Simulation summary

Task: estimate the r2SCAN+rVV10 result for non-crystalline ZnO-In2O3-SnO2-Ga2O3 (18.6 mol% SnO2, 16.1 mol% In2O3 and 8.1 mol% Ga2O3, balance ZnO) (remark: a learned potential made the glass).
Answer: dens. 6.237 g/cm3, elastic modulus 113 GPa, average number of nearest neighbors per cation 4.97, average distance between bonded atoms 2.051 angstrom and formation energy E_f -1.72 eV atom⁻¹

Q: What does r2SCAN give for non-crystalline Ga0.3In0.1Te0.6 (remark: a learned potential made the glass)?
A: The static k value is 16.7.

Q: What does r2SCAN with HSE06's shift give for non-crystalline Ge28Se28Sb24Te20 (remark: a learned potential made the glass)?
A: The n at 1550 nm is 4.232.

Task: estimate the r2SCAN+rVV10 result for non-crystalline La2O3-Al2O3-SiO2 (30.5 mol% SiO2 and 28.8 mol% Al2O3, balance La2O3) (remark: a learned potential made the glass).
Answer: dens. 4.700 g/cm3, elastic modulus 81.5 GPa, average number of nearest neighbors per cation 5.51, average distance between bonded atoms 2.206 angstrom and formation energy E_f -3.46 eV atom⁻¹

Task: estimate the r2SCAN with HSE06's shift result for non-crystalline Al2O3-SiO2-HfO2 (29.9 mol% Al2O3 and 19.5 mol% HfO2, balance SiO2) (remark: a learned potential made the glass).
Answer: theoretical Tauc-plot optical bandgap 6.15 eV and n at 633 nm 1.652

Q: What does r2SCAN+rVV10 give for non-crystalline La2O3-SiO2-TiO2-ZrO2 (31.4 mol% TiO2, 25.8 mol% La2O3 and 11.3 mol% ZrO2, balance SiO2) (remark: a learned potential made the glass)?
A: The dens. is 4.871 g/cm3, the elastic modulus is 91.4 GPa, the average number of nearest neighbors per cation is 6.03, the average distance between bonded atoms is 2.207 angstrom and the formation energy E_f is -3.49 eV atom⁻¹.

Task: estimate the r2SCAN result for non-crystalline Nb2O5-doped HfO2 (11.7 mol% Nb2O5) (remark: a learned potential made the glass).
Answer: static k value 19.3

Task: estimate the r2SCAN result for non-crystalline ZnO-In2O3-SnO2-Ga2O3 (30.3 mol% SnO2, 17 mol% In2O3 and 4.2 mol% Ga2O3, balance ZnO) (remark: a learned potential made the glass).
Answer: static k value 14.4

Q: What does r2SCAN with HSE06's shift give for amorphous Si28Te72 (remark: a learned potential made the glass; this method failed a lab check: Tauc gap, between like materials)?
A: The theoretical Tauc-plot optical bandgap is 1.26 eV.

Task: estimate the r2SCAN+rVV10 result for non-crystalline Si0.68Sr0.32O0.4N0.85 (remark: a learned potential made the glass).
Answer: dens. 3.528 g/cm3, elastic modulus 119 GPa, average number of nearest neighbors per cation 4.87, average distance between bonded atoms 2.141 angstrom and formation energy E_f -1.82 eV atom⁻¹

Task: estimate the r2SCAN+rVV10 result for amorphous Ta59Al18Zr18Ba5 oxide (remark: a learned potential made the glass).
Answer: dens. 6.605 g/cm3, elastic modulus 99.3 GPa, average number of nearest neighbors per cation 5.71, average distance between bonded atoms 2.039 angstrom and formation energy E_f -3.18 eV atom⁻¹

Task: estimate the r2SCAN with HSE06's shift result for amorphous Al51Y31Hf18 oxynitride with 24% N (remark: a learned potential made the glass).
Answer: theoretical Tauc-plot optical bandgap 4.47 eV and n at 633 nm 2.002

Q: What does r2SCAN give for amorphous Hf66Y21Si13 oxynitride with 33% N (remark: a learned potential made the glass)?
A: The static k value is 18.8.

Q: What does r2SCAN+rVV10 give for non-crystalline HfO2-Al2O3-Ta2O5 (18.9 mol% Al2O3 and 6.9 mol% Ta2O5, balance HfO2) (remark: a learned potential made the glass)?
A: The dens. is 7.842 g/cm3, the elastic modulus is 143 GPa, the average number of nearest neighbors per cation is 5.87, the average distance between bonded atoms is 2.021 angstrom and the formation energy E_f is -3.50 eV atom⁻¹.

Task: estimate the r2SCAN+rVV10 result for non-crystalline Al2O3-BaO-HfO2 (34.2 mol% Al2O3 and 13.4 mol% HfO2, balance BaO) (remark: a learned potential made the glass).
Answer: dens. 4.721 g/cm3, elastic modulus 68.2 GPa, average number of nearest neighbors per cation 5.34, average distance between bonded atoms 2.316 angstrom and formation energy E_f -3.28 eV atom⁻¹

Task: estimate the r2SCAN result for amorphous Si60H33O7 at 1.896 g/cm³ (remark: a learned potential made the glass).
Answer: static k value 8.41

Q: What does r2SCAN with HSE06's shift give for non-crystalline B0.67Al0.33O1.04N0.31 (remark: a learned potential made the glass)?
A: The theoretical Tauc-plot optical bandgap is 5.71 eV and the n at 633 nm is 1.653.

Q: What does r2SCAN+rVV10 give for non-crystalline SnO2-WO3-MgO (16 mol% WO3 and 13 mol% MgO, balance SnO2) (remark: a learned potential made the glass)?
A: The dens. is 6.274 g/cm3, the elastic modulus is 110 GPa, the average number of nearest neighbors per cation is 5.67, the average distance between bonded atoms is 2.028 angstrom and the formation energy E_f is -1.94 eV atom⁻¹.

Task: estimate the r2SCAN result for non-crystalline La2O3-Al2O3 (44 mol% Al2O3, balance La2O3) (remark: a learned potential made the glass).
Answer: static k value 18.4

Task: estimate the r2SCAN with HSE06's shift result for non-crystalline Si0.91Mg0.09ON0.61 (remark: a learned potential made the glass).
Answer: theoretical Tauc-plot optical bandgap 5.28 eV and n at 633 nm 1.706

Task: estimate the r2SCAN with HSE06's shift result for non-crystalline As44Se36Ge20 (remark: a learned potential made the glass; this method failed a lab check: Tauc gap, between like materials).
Answer: theoretical Tauc-plot optical bandgap 1.08 eV

Q: What does r2SCAN give for non-crystalline Se60As28In12 (remark: a learned potential made the glass)?
A: The static k value is 17.5.

Task: estimate the r2SCAN with HSE06's shift result for amorphous In53Al21Zn16Sn10 oxide (remark: a learned potential made the glass).
Answer: n at 633 nm 2.023

Q: What does r2SCAN give for non-crystalline Si0.91B0.09O1.19N0.51 (remark: a learned potential made the glass)?
A: The static k value is 4.97.